DFT-r2SCAN predicts that the (010) surface of C7HN [Pnma] has an ionization energy of 4.8 eV.
r2SCAN+rVV10 predicts that ZnSnO [Cm, #8] has a volume of 17 Å³/atom.
r2SCAN+DMFT at 600 K with a fixed double counting, paramagnetic gives MnNiSi$_2$ [P2$_1$, #4] (double counting: fixed, bands: r2scan, kelvin: 600) a paramagnet's gap by DMFT of 0.0 eV, a paramagnet's largest lasting local moment along one axis by DMFT of 0.62 μB and a largest instantaneous local moment along one axis by DMFT of 1.89 μB.
DFT-r2SCAN gives Hf2SiN4 [C2/m] an energy of formation of -1.5 eV/atom.
DFT-HSE06 predicts that HgW$_3$O$_9$ [P6$_3$cm, #185] (remark: with spin-orbit coupling) has an energy above competing phases of 54 meV/atom.
DFT-r2SCAN predicts that LiZr$_2$S$_3$ [P321, #150] has a density of 4.53 g/cm³, an energy above competing phases of 8 meV/atom, a cohesive energy of 5.42 eV/atom and a states at Fermi level of 0.12 per eV per atom.
DFT-r2SCAN gives CrGa$_4$Ge [C2, #5] a largest atomic moment of 1.46 μB, a magnetisation of 0.00 T, a size of the spin polarisation at Fermi level of 0.00 % and a lead of parallel spins over the best other order of -21 meV per magnetic atom.
DFT-r2SCAN predicts that the (10$\bar{1}$1) surface of PdAs$_2$O$_6$ (palladium metaarsenate) [P$\bar{3}$1m, #162] has a surface energy of 1.0 J/m2.
DFT-r2SCAN gives AuMoN [P4mm] an energy of formation of -0.3 eV/atom.
r2SCAN+rVV10 gives Cu4AuPO4 [P-1] a volume of 12 Å³/atom.
r2SCAN+rVV10 gives Ga$_{13}$Se$_6$ [P$\bar{3}$, #147] (spin-unpolarized) a density of 5.27 g/cm³, a cohesive energy of 3.29 eV/atom and a states at Fermi level of 0.138 per eV per atom.
DFT-r2SCAN predicts that Sr$_3$MoTe$_5$ [P2$_1$/m, #11] has a density of 5.35 g/cm³, an energy above competing phases of 33 meV/atom, a cohesive energy of 3.91 eV/atom and a states at Fermi level of 0.07 per eV per atom.
DFT-r2SCAN predicts that RbKBa$_5$MgFe$_4$W$_2$O$_{19}$ [P6$_3$mc, #186] has a shear modulus of 46 GPa and a Young's modulus of 121 GPa.
r2SCAN+U predicts that ZnFeInO4 [P4122] has a volume of 12 Å³/atom.
DFT-r2SCAN gives Fe$_3$Ti$_2$N$_3$ [I4/mmm, #139] a shear modulus of 112 GPa and a Young's modulus of 267 GPa.
DFT-r2SCAN gives SrNbVO$_6$ [Pna2$_1$, #33] an energy of formation of -2.9 eV/atom.
r2SCANh predicts that PbTa4O11 [R32] has an energy of formation of -2.9 eV/atom.
DFT-r2SCAN gives CoPd$_4$Cu$_3$ [Im$\bar{3}$m, #229] a largest atomic moment of 2.32 μB, a magnetisation of 0.31 T, a size of the spin polarisation at Fermi level of 59 % and a lead of parallel spins over the best other order of 45 meV per magnetic atom.
DFT-r2SCAN gives K$_2$LiMnH$_6$ [Fm$\bar{3}$m, #225] a calculated band gap of 0.0 eV.
DFT-r2SCAN gives Ni$_2$CuSi$_2$ [P2$_1$/m, #11] an energy of formation of -0.3 eV/atom.
DFT-HSE06 predicts that Mg$_3$Be$_4$P$_4$S [R$\bar{3}$m, #166] has a calculated band gap of 1.8 eV.
DFT-PBEsol predicts that NbO$_2$ (niobium dioxide) [P$\bar{4}$, #81] has a density of 4.57 g/cm³, an energy above competing phases of 131 meV/atom and a states at Fermi level of 0.30 per eV per atom. As measured, NbO2 (I41/a) has a density of 5.9 g/cm³ (X-ray).
DFT-r2SCAN gives Mg$_2$Sc$_2$O$_5$ [P2$_1$/c, #14] a net moment of 0.0 μB/atom.
DFT-r2SCAN predicts that Hf$_2$Zr$_2$CrFeAl$_6$ [P$\bar{3}$m1, #164] has a net moment of 0.1 μB/atom.
DFT-r2SCAN gives the (321) surface of A15 Nb3Si [Pm-3n] a surface energy of 2.2 J/m2.
DFT-r2SCAN gives CoNiIr$_3$In$_2$ [P$\bar{1}$, #2] a calculated band gap of 0.0 eV.
r2SCAN+U gives MnIr$_2$O$_5$ [Pmn2$_1$, #31] a density of 10.05 g/cm³, an energy above competing phases of 67 meV/atom and a states at Fermi level of 0.35 per eV per atom.
r2SCAN+U gives LiFeP$_2$O$_7$ (lithium iron(III) pyrophosphate) [Aem2, #39] a bulk modulus of 43 GPa.
r2SCAN+rVV10 gives Rh$_2$Al$_2$Bi [C2/m, #12] (spin-unpolarized) an energy of formation of -0.9 eV/atom.
DFT-r2SCAN predicts that Rb2CuVO4 [Cmc21] has a volume of 17 Å³/atom.
DFT-r2SCAN predicts that SrIr$_2$O$_5$ [C2/m, #12] has a density of 9.67 g/cm³, an energy above competing phases of 106 meV/atom, a cohesive energy of 5.18 eV/atom and a states at Fermi level of 0.37 per eV per atom.
DFT-HSE06 gives Li$_2$TiF$_6$ (lithium hexafluorotitanate) [P4$_2$/mnm, #136] a calculated least direct gap of 6.79 eV.